Simulation summary

formula; space group; functional; ⟨d⟩ from the Nb site to its 11 NNs [Å]
Zr2Nb2Si3Ge; Pm, #6; DFT-PBE; 2.937